We ran r²SCAN+rVV10, for the best-conducting or the mean polarisation on ThFe2Si2 (I4/mmm) (remark: above a zero of ε1 at 0.15 eV that is too damped to count) and found that its lowest plasmon energy for the most conductive or the average polarisation is 16.94 eV. We ran r²SCAN+rVV10, for the best-conducting or the mean polarisation on LiSn4Te7 (P-3m1) (remark: above a zero of ε1 at 0.92 eV that is too damped to count) and found that its lowest plasmon energy for the most conductive or the average polarisation is 15.69 eV. When Ta3In (P4/mmm) is calculated with r²SCAN, for the best-conducting or the mean polarisation (remark: above a zero of ε1 at 0.83 eV that is too damped to count), the lowest plasmon energy for the most conductive or the average polarisation is 19.52 eV. When Mn3RhN antiperovskite is calculated with r²SCAN, for the best-conducting or the mean polarisation (remark: above a zero of ε1 at 0.87 eV that is too damped to count), the lowest plasmon energy for the most conductive or the average polarisation is 18.39 eV. When Co3Al2B2 (Cmmm) is calculated with r²SCAN, for the best-conducting or the mean polarisation (remark: above a zero of ε1 at 1.38 eV that is too damped to count), the lowest plasmon energy for the most conductive or the average polarisation is 21.91 eV. We ran r²SCAN, for the best-conducting or the mean polarisation on Sc3AlSi2 (Immm) (remark: above a zero of ε1 at 0.88 eV that is too damped to count) and found that its lowest plasmon energy for the most conductive or the average polarisation is 15.69 eV. We ran r²SCAN, for the best-conducting or the mean polarisation on La3BiTe2 (P-3m1) (remark: above a zero of ε1 at 1.28 eV that is too damped to count) and found that its lowest plasmon energy for the most conductive or the average polarisation is 10.32 eV. We ran r²SCAN+rVV10, for the best-conducting or the mean polarisation on NiGeSb (P21/c) (remark: above a zero of ε1 at 0.36 eV that is too damped to count) and found that its lowest plasmon energy for the most conductive or the average polarisation is 17.49 eV.